Simulation summary

| compound | space group | case | functional | remark | result |
|---|---|---|---|---|---|
| Hf2OF5 | Immm | - | PBEsol+U | - | average DOS within approximately ±0.2 eV of the Fermi level 0.372 states/eV per atom |
| Co$_2$ZrSi$_2$ | No. 139 | - | mBEEF | - | average DOS within approximately ±0.2 eV of the Fermi level 0.400 states/eV per atom |
| MnCo$_2$Pd | No. 156 | - | HSEsol | - | average DOS within approximately ±0.2 eV of the Fermi level 0.285 states/eV per atom; spin polarization near E$_F$ -18.32 %; largest on-site spin moment 3.960 μ_B |
| Pt$_3$AgIn$_2$ | No. 123 | - | PBEsol | - | average DOS within approximately ±0.2 eV of the Fermi level 0.393 states/eV per atom; G$_H$ 35.94 GPa; modulus of elasticity (Hill average) 100.8 GPa; elastic constant C$_{11}$ 193.8 GPa; elastic constant C$_{12}$ 157.7 GPa; elastic constant C$_{13}$ 162.2 GPa |
| In$_2$BiSe | No. 166 | - | PBEsol | doubtful | average DOS within approximately ±0.2 eV of the Fermi level 0.405 states/eV per atom |
| CoAu$_3$Al$_4$ | No. 164 | same cell size and shape as CoAu$_3$Sn$_4$ | LDA | - | average DOS within approximately ±0.2 eV of the Fermi level 0.587 states/eV per atom |
| Y$_3$Cd$_4$Al$_2$ | No. 12 | - | MS0 | - | average DOS within approximately ±0.2 eV of the Fermi level 0.626 states/eV per atom |
| Ta$_5$C$_4$N | No. 166 | - | r2SCAN | - | average DOS within approximately ±0.2 eV of the Fermi level 0.294 states/eV per atom; G$_H$ 207.2 GPa; modulus of elasticity (Hill average) 515.1 GPa; elastic constant C$_{11}$ 614.9 GPa; elastic constant C$_{12}$ 172.7 GPa; elastic constant C$_{13}$ 219.8 GPa |